{"compound": "tetragonal SiMoTa2O8", "space_group": "P-4m2", "method": "DFT-PBE", "computed bandgap [eV]": 0.0}